We ran r²SCAN on TiPd2Pt3 (Cmmm) and found that its volume-normalized absorption cross section of a small nanosphere in water (400–700 nm) is 8.6 μm²/μm³ and its volume-normalized absorption cross section of a small nanosphere in water (700–1350 nm) is 3.6 μm²/μm³.